Formula, System, Method, Remark, Gallium-69 contact hyperfine constant [MHz], Axial hyperfine coupling constant b of ⁶⁹Ga (with A∥ = a + 2b) [MHz]
GaN, "N_Ga defect, charge +1, spin 1/2, about C3v symmetry, nucleus: Ga with 4 N at 1.91 to 2.04 Å, 2.91 Å from the atom with the most spin, mean of 3 alike", PBEsol on HSE06 geometries, the isotropic part lacks core polarization, 85.7, 8.50